gruzdevite (Cu6Hg3Sb4S12): theory against experiment

Density: measured: 5.88 g/cm³ (gruzdevite, calculated from X-ray cell) | calculated: r²SCAN 5.66 g/cm³; HSE06 5.58 g/cm³